Computed values

Crystal; Functional; Remark; Descent saddle-point energy for the exchange mechanism, relative to the upper-edge adsorption site [eV]; EES (exchange), descent saddle relative to terrace saddle [eV]
lone Ru adatom at an A step (square microfacet) of Ru(0001), with Ge at every third step-edge site; RPBE; "the same calculation in r2SCAN+rVV10 missed its lab check on barriers; functionals disagree on its spin; the added element's arrangement is assumed"; 0.557; 0.081